A random solid solution of Y<sub>2.5</sub>Zr<sub>2.5</sub>Ge<sub>3</sub> (P6<sub>3</sub>/mcm, no. 193) was studied in r²SCAN, where its ΔH<sub>f</sub> equals -0.83 eV per atom.